DFT results

compound & system & functional & remark & result \\
\hline
substitutional N on an O site with added H near the amorphous Al2O3/amorphous In3GaZn2O8 interface & 6.9 Å into the a-In3GaZn2O8 from interface 1 & r2SCAN & one site in one model; includes a wider rearrangement of the stack; its depth differs with its charge; not checked against measurements & energy gain on capture of a free H atom (positive if bound) without change of the charge state +4 3.53 eV; energy gain on capture of a free H atom (positive if bound) without change of the charge state +2 3.58 eV \\
intermediate state in Cd-Te bond cleavage by HBr(aq) in CdTe modeled as the cluster Cd(OH)(H2O)2-TeH & 3 further explicit waters, etchant at 1 mol/L, its parts already together, a path on which the metal first binds the new group; at this point: with the bond whole and a new group other than water on the metal & B3LYP-D4/C-PCM & - & Cd–Te distance to the leaving group 2.747 Å; Cd-Br bond length (entering group) 2.631 Å; angle between the newly bound group and the leaving group at the reaction center 136 deg \\
bare GaN(10-10) & ordered monolayer of the amine C8H19N (R-NH2 → RNH2*, R = octyl), 3.04 molecules per nm², 1 per cell & r2SCAN+rVV10 on rev-vdW-DF2 geometries & this kind of calculation missed its lab check; such changes were mostly too negative; protons moved, so the layer isn't quite the equation's product & coating-induced work function change Δφ from the vacuum level shift under flat-band conditions -0.70 eV \\
vacancy-containing Hf0.5Zr0.5O2, antipolar o-phase (Pbca), 3.12% of O lattice sites unoccupied without compensation & εxx = εyy = +2% referred to the polar phase's (111) plane, this phase's own lowest-energy orientation, one SQS realization, Hf16Zr16O62 & r2SCAN+rVV10 & - & volume/cation 34.02 Å³; average in-plane stress (positive = tensile, negative = compressive) 8.2 GPa \\
the gas-phase dissociative electron attachment e⁻ + Ti(SiMe3)(OMe)3 → Ti(OMe)3 + SiMe3⁻ & - & B2GP-PLYP-D3(BJ)//ωB97X-D3(BJ) & not checked against measurements & thermochemical threshold at 0 K 1.40 eV \\
CH3CH2OH adsorbate on Mo(110) precovered with acetylacetonate (acac) at an areal density of 2.3 nm⁻² & 1.75 nm² cell, acac: acetylacetonate & rev-vdW-DF2 & the layer has a lower arrangement that the search missed & total net Bader charge summed over the adsorbate atoms 0.00 e; adsorption-induced work function change -0.30 eV; highest-frequency harmonic mode of the adsorbate 3105 cm-1 \\
the aqueous conversion of [Mn(C2H8N2)2(H2O)2]²⁺ (octahedral, sextet, ligand bound by 4 amine N) to [Mn(C2H8N2)2(H2O)]²⁺ (trigonal bipyramidal, sextet, ligand bound by 4 amine N) & balanced by liquid water; ligand, in any protonation state: ethylenediamine & r2SCAN-D4/SMD//B3LYP-D4 with no outer waters & not checked against measurements & Gibbs energy change under standard-state conditions at 25 °C 8.7 kJ mol⁻¹ \\
decomposition of adsorbed AlCl3 to adsorbed AlCl2 and adsorbed Cl on aluminum-terminated Al3Ti(110) with 17.1 preadsorbed aluminum atoms per square nanometer & slab area 1.4 × 10⁻¹⁴ cm² per cell & harmonic transition-state theory on RPBE//rev-vdW-DF2 & may be too fast, as any rise to the separated fragments isn't counted & log10 of the probability of reaction per surface impingement from the gas at 300 °C -0.6 \\
reaction H2O2* → 2 OH* on Ir(111) precovered with 2.5 Me-amd per nm² & 1.61 nm² cell, Me-amd: N,N'-dimethylacetamidinate & harmonic transition-state theory on RPBE//rev-vdW-DF2 & - & decadic logarithm of the forward rate coefficient in s⁻¹ at 200 °C 8.4; decadic logarithm of the forward rate coefficient in s⁻¹ at 300 °C 9.0; decadic logarithm of the forward rate coefficient in s⁻¹ at 400 °C 9.5; common logarithm of the rate constant of the back reaction in s⁻¹ per site, at 300 °C and unit coverages -8.1 \\
OH-terminated m-HfO2(-111) (terminal OH: 2.3 nm⁻², bridging OH: 2.3 nm⁻²) & C atom (in C3H7AlO; bonded to H, O and 2 C) of the adsorbed product of the step O-H* + O-AlMe(OiPr)* → (O)2Al(OiPr)* + CH4 (earlier: AlMe2(OiPr) monomer binds at O-H and loses Me as CH4), θ = 0.76 nm⁻² & PBEsol ΔSCF on r2SCAN+rVV10 geometries & its lab check passed, but had no case like this; the product may have lower forms & C 1s core-level binding energy (CLBE, from the surface's pre-adsorption vacuum level, aligned to one measured peak) 291.47 eV \\
glassy GaF3 & reaction Ga(C2H5)* + F* + Zn(C2H5)2(g) → Ga(C2H5)2* + ZnF(C2H5)(g) at a top Ga atom (originally bonded to 5 F), periodic surface cell, 1.39 nm² in area & rev-vdW-DF2//r2SCAN+rVV10 & not checked against measurements; a state may be metastable; one site of one small amorphous model & reaction energy of the ligand's uptake 0.40 eV \\
free-standing 6-cation-layer film of hexagonal P-3m1 La2O3 with (01-11) faces & indices based on a 3.9 × 3.9 × 6.1 Å unit cell, 2×1 supercell, coverage of 3 HF per 55 Å² on each side & r2SCAN+rVV10 & not checked against measurements & ⟨M–F⟩ bond length of 2-coordinated surface F atoms 2.39 Å; average q_Bader of surface F bound to 2 cations -0.81 e; ⟨M–F⟩ bond length of 3-coordinated surface F atoms 2.50 Å; average q_Bader of surface F bound to 3 cations -0.83 e; ⟨M–F⟩ bond length of 5-coordinated surface F atoms 2.73 Å; average q_Bader of surface F bound to 5 cations -0.84 e \\
oxygen-vacancy–sulfur complex near the interface of an amorphous HfO2 film on amorphous InGaZnO4 & 0.8 Å into the a-InGaZnO4 from interface 1 & HSE06 & one site in one model; the passivant doesn't stay bonded at the defect & net spin moment of the cell at charge +6 0.00 μB; S–O bond length, the shortest bond of the S atom, in charge state +6 1.487 Å; IAO charge of the S atom, charge state +6 1.70 e \\
amorphous InGaZnO4 of low density (4.75 g/cm³) & O atom (bonded to 2 Ga and 1 Zn; 2.56 Å from the defect) at an O vacancy holding one H (charge -1; as H on metal; the missing O was bonded to 2 In, 1 Ga and 1 Zn; nearest metals In at 1.7 Å, Ga at 2.0 Å, In at 2.4 Å, Zn at 2.7 Å and Zn at 3.4 Å) & LAK on r2SCAN geometries & such values missed their lab check; a learned potential made the glass; it may ionize in a larger cell; metals trap two of the electrons, and in HSE06 such forms are almost never as stable as charge +1 & oxygen-17 quadrupolar coupling C_Q 3.86 MHz \\
reaction Rh(acac)(CO)2* + O* → Rh(CH3C(O)CHC(CH2)O)(CO)2* + OH* on Rh(100) & acac: acetylacetonate & r2SCAN+rVV10//rev-vdW-DF2 & the same calculation in rev-vdW-DF2 missed its lab check & activation energy relative to the separately adsorbed reactants 0.96 eV \\
amorphous indium-gallium oxide (1:5 In:Ga) & Ga atom (bonded to 4 O; 3.65 Å from the defect) at an O vacancy (charge 0; the missing O was bonded to 3 Ga; nearest metals Ga at 1.5 Å, Ga at 1.7 Å, Ga at 1.9 Å, Ga at 3.6 Å and Ga at 3.6 Å) & r2SCAN & such values missed their lab check; a learned potential made the glass & nuclear quadrupole coupling constant C_Q of ⁷¹Ga 18.3 MHz; EFG asymmetry parameter η 0.52 \\